DFT results

With r²SCAN on HSE06 geometries, we obtain for C on O's site next to W on Hf's site in monoclinic HfO2 in P21/c (charge +1, spin 1/2, on the O site with 4 Hf at a mean 2.20 Å, about C1 symmetry, nucleus: O with 3 Hf at 2.15 to 2.29 Å and 1 W at 2.25 Å, 2.56 Å from the atom with the most spin) (remark: this charge is never the stable one) an oxygen-17 quadrupole coupling constant (QCC) of -2.45 MHz and a net spin within the atom's Voronoi cell of 0.034 electrons.
Calculations on a Si-on-Al substitution next to a Ca-on-Al substitution in α-alumina in R-3c (charge +2, spin 1, about C1 symmetry, nucleus: O with 4 Al at 1.87 to 2.20 Å and 1 O at 2.15 Å, with the most spin) with r²SCAN on HSE06 geometries yield an oxygen-17 quadrupole coupling constant (QCC) of -8.10 MHz and a net spin within the atom's Voronoi cell of 0.485 electrons.
Calculations on interstitial Ga next to a Mg-on-Ga substitution in monoclinic gallium oxide (charge +1, spin 1/2, on the Ga site with 6 O at a mean 2.00 Å, about C1 symmetry, nucleus: O with 4 Ga at 1.90 to 2.11 Å, 1.91 Å from the atom with the most spin) with r²SCAN on HSE06 geometries (remark: this charge is never the stable one) yield an oxygen-17 quadrupole coupling constant (QCC) of 1.84 MHz and a net spin within the atom's Voronoi cell of 0.063 electrons.
Calculations on a Cu-on-Sn substitution in rutile tin dioxide (charge 0, spin 3/2, about C2v symmetry, nucleus: O with 1 Cu at 2.08 Å and 2 Sn at 2.22 Å, 2.08 Å from the atom with the most spin) with r²SCAN on HSE06 geometries (remark: the ground state is unsure) yield an oxygen-17 quadrupole coupling constant (QCC) of -7.61 MHz and a net spin within the atom's Voronoi cell of 0.771 electrons.
With r²SCAN on HSE06 geometries, we obtain for La on Zr's site next to interstitial H in ZrSiO4 in I41/amd (charge -1, spin 1/2, about C1 symmetry, nucleus: O with 1 H at 0.99 Å, 1 Si at 1.68 Å, 1 Zr at 2.36 Å and 1 La at 2.57 Å, 2.36 Å from the atom with the most spin) (remark: this charge is never the stable one; the sign means little, as η is near 1) an oxygen-17 quadrupole coupling constant (QCC) of -6.33 MHz.
Calculations on an Y-on-Ge substitution next to an Y-on-Ge substitution in hexagonal germanium dioxide (charge -1, spin 1/2, about C1 symmetry, nucleus: O with 2 Ge at 1.74 to 1.75 Å, 2.65 Å from the atom with the most spin) with r²SCAN on HSE06 geometries (remark: this charge is never the stable one) yield an oxygen-17 quadrupole coupling constant (QCC) of -7.39 MHz and a net spin within the atom's Voronoi cell of 0.039 electrons.
With r²SCAN on HSE06 geometries, we obtain for F on O's site next to La on Hf's site in HfZrO4 in Pc (polar orthorhombic phase, Hf and Zr in alternate (001) planes, charge +1, spin 1/2, on the O site with 1 Hf and 2 Zr at a mean 2.11 Å, about C1 symmetry, nucleus: O with 2 Hf at 2.03 to 2.15 Å and 1 Zr at 2.16 Å, 4.55 Å from the atom with the most spin) (remark: a lower, rearranged state exists) an oxygen-17 quadrupole coupling constant (QCC) of 1.18 MHz and a net spin within the atom's Voronoi cell of 0.030 electrons.
Calculations on Nb on Zr's site in monoclinic ZrO2 in P21/c (charge 0, spin 1/2, about C1 symmetry, nucleus: O with 1 Nb at 2.13 Å and 3 Zr at 2.16 to 2.27 Å, 2.13 Å from the atom with the most spin) with hybrid DFT (HSE06) (remark: the sign means little, as η is near 1) yield an oxygen-17 quadrupole coupling constant (QCC) of 1.16 MHz and an asymmetry parameter η of 0.91.
With r²SCAN on HSE06 geometries, we obtain for N on O's site next to interstitial H in MgO in Fm-3m (charge +1, spin 1/2, about Cs symmetry, nucleus: O with 6 Mg at 2.05 to 2.12 Å, 3.0 Å from the atom with the most spin, mean of 2 alike) an oxygen-17 quadrupole coupling constant (QCC) of -0.25 MHz and a net spin within the atom's Voronoi cell of 0.014 electrons.
With r²SCAN on HSE06 geometries, we obtain for a Ge-on-Y substitution next to an Al-on-Y substitution in cubic yttrium oxide in Ia-3 (charge 0, spin 1/2, on the Y site with 6 O at a mean 2.28 Å and the Y site with 6 O at a mean 2.28 Å, about C1 symmetry, nucleus: O with 1 Ge at 1.86 Å and 3 Y at 2.36 to 2.47 Å, 1.86 Å from the atom with the most spin) (remark: this charge is never the stable one) an oxygen-17 quadrupole coupling constant (QCC) of -4.83 MHz and a net spin within the atom's Voronoi cell of 0.061 electrons.
With r²SCAN on HSE06 geometries, we obtain for a vacancy on the O sublattice next to a Mg-on-Ti substitution in rutile (titanium dioxide) (charge +1, spin 1/2, about C1 symmetry, nucleus: O with 3 Ti at 1.92 to 2.10 Å, 2.59 Å from the atom with the most spin) (remark: this charge is never the stable one; the sign means little, as η is near 1) an oxygen-17 quadrupole coupling constant (QCC) of -1.57 MHz.
With r²SCAN on HSE06 geometries, we obtain for a Mn-on-Hf substitution in HfSiO4 (hafnium silicate) in I41/amd (charge +1, spin 2, about Cs symmetry, nucleus: O with 1 Si at 1.66 Å and 1 Hf at 2.16 Å, 2.92 Å from the atom with the most spin) (remark: the ground state is unsure) an oxygen-17 quadrupole coupling constant (QCC) of -9.89 MHz and a net spin within the atom's Voronoi cell of 0.610 electrons.
With r²SCAN on HSE06 geometries, we obtain for interstitial O next to a Hf-on-La substitution in hexagonal lanthanum oxide (charge +2, spin 1/2, about C1 symmetry, nucleus: O with 1 O at 1.44 Å, 1 Hf at 2.27 Å and 3 La at 2.46 to 3.14 Å, part of the defect, 4.08 Å from the atom with the most spin) an oxygen-17 quadrupole coupling constant (QCC) of -17.5 MHz and a net spin within the atom's Voronoi cell of 0.007 electrons.